Calculated properties

HSE06+SOC run on AlGaZnTe3Se (P1) finished: undoped Seebeck coefficient (900 K) = -174 μV/K
HSE06 hybrid DFT run on CaSrTe2 (R-3m) finished: electronic permittivity = 5.57, refractive index = 2.36, birefringence = 0.004, reflectance below the gap = 0.164, electronic polarisability = 19.8 Å³ per formula unit
r2SCAN meta-GGA run on ordered MgSe0.5S0.5 (I-42d) finished: rms displacement along one axis at 0 K (Mg) = 0.060 Å, rms displacement along one axis at 0 K (Se) = 0.046 Å, rms displacement along one axis at 0 K (S) = 0.054 Å
r2SCAN meta-GGA run on La2Cu2GeSi (P-6m2) finished: phonon energy below which half of the resistivity at 77 K lies = 13 meV